Simulation summary

In4Mg (space group I4/m)
functional: DFT-r2SCAN
Fermi-level density of states: 0.41 per eV per atom

AuSnSrZn2 (space group I4mm)
functional: DFT-r2SCAN
Fermi-level density of states: 0.31 per eV per atom

BaIn2MgSn (space group Imm2)
functional: DFT-r2SCAN
Fermi-level density of states: 0.26 per eV per atom

CrAl10 (space group Fd-3m)
functional: DFT-r2SCAN
Fermi-level density of states: 0.40 per eV per atom

Bi3Rh4Sr2 (space group Cmce)
functional: DFT-r2SCAN
Fermi-level density of states: 0.65 per eV per atom

In2Pd (space group I4/mcm)
functional: DFT-r2SCAN
Fermi-level density of states: 0.38 per eV per atom

ScCu2In (space group P63/mmc)
functional: DFT-r2SCAN
Fermi-level density of states: 0.35 per eV per atom

MgPd14Ti (space group P4/mmm)
functional: DFT-r2SCAN
Fermi-level density of states: 0.91 per eV per atom